Computed values

Within transition-state theory on ωB97M-V//r2SCAN+rVV10 with a CCSD(T) cluster correction, the reaction O-SbBr2* + H2O → O-SbBr(OH)* + HBr (co-reactant's ligand exchange; following O-H* + SbBr3 → O-SbBr2* + HBr; the grafted Sb is bonded to one O of the surface) on alpha-cristobalite SiO₂ (101) surface, single silanol coverage 4.9 /nm² (1.63 nm² cell) (remark: r2SCAN+rVV10 missed its lab check on barriers; a barrierless path may exist; a lower path may exist; the products lie above the transition state) is found to have a log10 r (r in s⁻¹ per free site), from the gas phase at 1 Torr and 100 °C of -3.3, a log10 r (r in s⁻¹ per free site), from the gas phase at 1 Torr and 200 °C of -2.4, a log10 r (r in s⁻¹ per free site), from the gas phase at 1 Torr and 300 °C of -1.8, a log10 r (r in s⁻¹ per free site), from the gas phase at 1 Torr and 400 °C of -1.4, a common logarithm of the rate constant in s⁻¹ for the adsorbed reactant to cross the barrier at 100 °C of 0.0 and a common logarithm of the rate constant in s⁻¹ for the adsorbed reactant to cross the barrier at 200 °C of 2.5. The etch step (*N)SiF3 + Cl2(g) → *NCl + SiClF3(g) (Cl2 breaking the last Si-N back bond; once the site has reacted with 2 HF; the site also has a dative bond) on β-Si3N4(0001) with 6.0 NH2 and 6.0 NH per nm² (1.50 nm² cell) was studied in transition-state theory on r2SCAN+rVV10 (remark: this method missed its lab check on barriers; a higher saddle may lie on the way; a lower path may exist; other bonds change too; the reference surface relaxed to a lower form), where its log₁₀ of the barrier-crossing rate (s⁻¹ per free site) from the gas phase at 25 °C and 1 Torr equals -12.0, its log₁₀ of the barrier-crossing rate (s⁻¹ per free site) from the gas phase at 250 °C and 1 Torr equals -5.9, its log₁₀ of the barrier-crossing rate (s⁻¹ per free site) from the gas phase at 600 °C and 1 Torr equals -2.6, its log10 of the rate constant in s⁻¹ for passage from the adsorbed state through the TS at 25 °C equals -8.2, its log10 of the rate constant in s⁻¹ for passage from the adsorbed state through the TS at 250 °C equals 0.4 and its log10 of the rate constant in s⁻¹ for passage from the adsorbed state through the TS at 600 °C equals 4.9. The reaction GeH3SiH3(g) → GeH3* + SiH3* (dissociative adsorption; GeH3 goes to the Si adatom and SiH3 to the Si rest atom) at an adatom and the nearest rest atom (bare Si and bare Si) on adatom-reconstructed clean Si(111)-2×2 (1.54 nm² cell) was studied in transition-state theory on r2SCAN+rVV10 (remark: this method missed its lab check on barriers), where its log10 r (r in s⁻¹ per free site), from the gas phase at 1 Torr and 400 °C equals 0.6, its log10 r (r in s⁻¹ per free site), from the gas phase at 1 Torr and 600 °C equals 0.9, its log10 r (r in s⁻¹ per free site), from the gas phase at 1 Torr and 800 °C equals 1.1, its log10 r (r in s⁻¹ per free site), from the gas phase at 1 Torr and 1000 °C equals 1.3, its common logarithm of the rate constant in s⁻¹ for the adsorbed reactant to cross the barrier at 400 °C equals 8.2 and its common logarithm of the rate constant in s⁻¹ for the adsorbed reactant to cross the barrier at 600 °C equals 8.9. Within transition-state theory on HSE06-D3(BJ)//r2SCAN+rVV10 with a ωB97M-V cluster correction, the etch step Br2(g) → Br (on a further Ge and a further Ge) + Br (on a further H), with the surface's Ge-Ge and Ge-H parted, which frees HBr (the first reaction of Br2 near the Ge-Ge back bond of (*Ge)(*GeH)2GeH) on H/Ge(110) at a coverage of one H on every top-layer Ge atom (1.36 nm² cell) (remark: r2SCAN+rVV10 missed its lab check on barriers; another bond may react more easily) is found to have a log₁₀ of the barrier-crossing rate (s⁻¹ per free site) from the gas phase at 25 °C and 1 Torr of -15.3, a log₁₀ of the barrier-crossing rate (s⁻¹ per free site) from the gas phase at 250 °C and 1 Torr of -8.0, a log₁₀ of the barrier-crossing rate (s⁻¹ per free site) from the gas phase at 600 °C and 1 Torr of -4.0 and a log10 of the rate constant in s⁻¹ for passage from the adsorbed state through the TS at 25 °C of -6.5.